- orthorhombic Pb₂SrBaO₆ (Imm2), +1.5% shear, axes [100] and [010]: PBE0@PBE calculated smallest direct gap 1.458 eV